As2Se3 (arsenic triselenide) [C2/m], I-on-Se substitution (I_Se), 4i Wyckoff site, 3 As neighbours, mean distance 2.58 Å; r²SCAN+rVV10 with HSE06 band edges (remark: this method missed its lab check); (+/-) level relative to the valence band maximum 0.76 eV; (+/-) level's depth below the conduction band minimum 0.30 eV
amorphous oxide with a metal composition of In:Ga:Zn = 2:1:2, O atom (bonded to 3 In; to 3 In and 1 Zn without the defect; 3.31 Å from the defect) at interstitial H (charge -1; as H on metal; nearest metals Zn at 1.6 Å, In at 2.1 Å, In at 2.6 Å, In at 3.0 Å and In at 3.4 Å); LAK on r²SCAN geometries (remark: such values missed their lab check; a learned potential made the glass; usually not the lowest form at this charge); C_Q (e²qQ/h) of ¹⁷O 4.83 MHz